DFT results

DFT (PBEsol) gives CoMn in Pm-3m (+3% biaxial strain in the (111) plane) a lattice parameter a of 2.851 angstrom, a density ρ of 8.169 g/cc, a mean NN distance of 2.395 angstrom, a shortest Mn–neighbor distance in the first coordination shell of 2.395 angstrom, a distance from Mn to its farthest first-shell neighbor of 2.494 angstrom and a perpendicular strain ε_⊥ along the (111) normal of -1.555 %.
DFT (PBEsol) gives VCr2As2I2 in C2/m (+1% biaxial strain in the (001) plane) a DOS within ~0.2 eV of E_F of 0.391 states/eV per atom, a spin polarisation of the electronic states near the Fermi level of 61.24 %, a maximum atom-resolved spin moment of 2.951 Bohr magnetons, a strain energy of 1.023 meV/atom and an average in-plane normal stress (+ tensile, − compressive) of 0.708 GPa.
AM05 gives Ca3Pb in Pm-3m (+1.6% uniaxial strain along [001]) (remark: doubtful) a DOS within ~0.2 eV of E_F of 0.298 states/eV per atom.
hybrid DFT (HSE06) predicts that In2Ga3AlAs6 in Cm (+0.5% biaxial strain in the (001) plane) has a computed minimum direct energy gap of 0.991 eV.
DFT (r2SCAN) gives a sheet of SnVSe4 (remark: doubtful) a DOS within ~0.2 eV of E_F of 0.358 states/eV per atom, a spin polarisation of the electronic states near the Fermi level of 63.87 % and a maximum atom-resolved spin moment of 1.267 Bohr magnetons.
DFT (PBE) predicts that chalcopyrite-type LiPN2 has a lowest zone-center optical phonon frequency (negative if imaginary) of 308.6 cm^-1.
DFT (r2SCAN) predicts that Co3Pd2RuSi3 in Amm2 has a DOS within ~0.2 eV of E_F of 0.453 states/eV per atom, a spin polarisation of the electronic states near the Fermi level of -21.02 % and a maximum atom-resolved spin moment of 1.433 Bohr magnetons.
DFT (PBEsol) predicts that Sn2GeS3 in P-3m1 has a ΔE_f of -0.4 eV/atom.
DFT (PBEsol) gives NbW2TiO8 in P2/m (+3% biaxial strain in the (010) plane) a lattice parameter a of 5.015 angstrom, a b lattice parameter of 2.738 angstrom, a length of lattice vector c of 10.03 angstrom, a density ρ of 7.678 g/cc, a mean NN distance of 2.005 angstrom and a shortest Ti–neighbor distance in the first coordination shell of 1.985 angstrom.
PBE+U predicts that ZrCoTlF7 in Cmcm has a ΔE_f of -3.2 eV/atom.
BLYP gives Pd2BaPAs in P4mm (+3% shear strain between [001] and [100]) a DOS within ~0.2 eV of E_F of 0.306 states/eV per atom, a strain energy of 1.179 meV/atom and a σ_shear of 0.477 GPa.
PBE+D3(BJ) gives Hg6Si2O7 in C2/m (-1.6% uniaxial strain along [100]) an average electron effective mass of 0.69 m₀.
rev-vdW-DF2 predicts that Ge2Sc4Se3Te5 in R3m has a mean atomic volume of 28 Å³ per atom.
LAK predicts that W2SiGe in C2/m has a mean atomic volume of 15 Å³ per atom.
r²SCAN+D4 gives AlGaMgSe4 in I-4 (at 4 GPa) (remark: doubtful) an average electron effective mass of 0.92 m₀.
MACE-MPA-0 (machine-learned potential) predicts that NiCoIrSi6 in P3m1 has a second-order elastic constant C44 of 46.98 GPa.